compound, space group, system, theory, average DOS within approximately ±0.4 eV of the Fermi level [states/eV per atom]
Ti6W5Al, "Immm, no. 71", uniaxially strained by -1.5% along [100], TM, 1.144